PET-OMat-S (machine-learned potential) run on FeAg2Cu [P4/mmm] finished: B0 = 111 GPa
PBEsol run on Na4ZnAs2 [R-3m] finished: B0 = 23 GPa
PBEsol run on BaSr2Cu6Al3 [C2/m] finished: B0 = 57 GPa
SevenNet-l3i5+D3(BJ) (machine-learned potential) run on ZnHgS2 [P3m1] finished: B0 = 64 GPa